{"formula": "aluminium nitride", "case": "Ca_Al–V_Al pair, N↑ − N↓ equivalent to 2 μB at q = +2 and 1 μB at q = +1", "xc": "HSE06", "remark": "the same atoms are lower as another defect; such barriers missed their lab check, and real ones can be far lower", "classical hole-capture energy barrier from the crossing of the configuration-coordinate curves, initial charge +1 [eV]": 0.00, "Marcus barrier for hole capture in charge state +1 [eV]": 0.00}